According to SevenNet-0 (machine-learned potential), NiMoGe [P-6m2] has a ΔHf of -0.17 eV/atom.

At the HSE level, Ag2InGaTeSe3 [P1] shows a ΔHf of -0.52 eV/atom.

According to PET-OMAD-S (machine-learned potential), ZnHg3S3Se [R3m] has a ΔHf of -0.31 eV/atom.

At the GGA-PBEsol level, CaZn5Te6 [P3m1] shows a ΔHf of -0.52 eV/atom.

At the HSE level, Cd2CuAs2O8 [P-1] shows a ΔHf of -1.26 eV/atom.

According to GGA-PBEsol, Cu3GaSc2O6 [C2/m] (remark: doubtful: it relaxed to a cell whose proportions differ from the given one's by over 8%) has a ΔHf of -2.07 eV/atom.

According to r²SCAN, GaTi6O [R-3] has a ΔHf of -0.90 eV/atom.

At the AM05 level, Au3Ag5V2 [Amm2] (remark: doubtful: it includes the strain energy of another functional's geometry) shows a ΔHf of 0.14 eV/atom.

According to r²SCAN, GaSc3 [I4/mmm] has a ΔHf of -0.32 eV/atom.

At the PET-OMat-S (machine-learned potential) level, IrCoGeSi [Pmn21] (remark: doubtful: it relaxed to a cell whose proportions differ from the given one's by over 8%) shows a ΔHf of -0.42 eV/atom.

At the r²SCAN level, ordered KBa0.5Sr0.5Sb [P-4m2] shows a ΔHf of -0.95 eV/atom.

At the r²SCAN level, Sn5Ge4Pb3 [Cm] shows a ΔHf of 0.16 eV/atom.

At the LDA level, AlAuInSc [Pmmm] (remark: doubtful: it includes the strain energy of another functional's geometry) shows a ΔHf of -0.55 eV/atom.

According to revTPSS, B5N3PAs [Imm2] (remark: doubtful: it includes the strain energy of another functional's geometry) has a ΔHf of -0.26 eV/atom.

According to GGA-PBEsol, SrTiN2 [R-3m] has a ΔHf of -1.25 eV/atom.

According to optPBE-vdW, Rh2AlSi [P4/mmm] has a ΔHf of -0.76 eV/atom.